r2SCAN with semicore states predicts that a Zn atom (bonded to 4 O at 1.94 to 2.05 Å) in InGaZnO4 (amorphous) (defect-free, melt-quenched sample 1) (remark: such values missed their lab check; a learned potential made the glass) has a zinc-67 quadrupolar coupling C_Q of -17.8 MHz.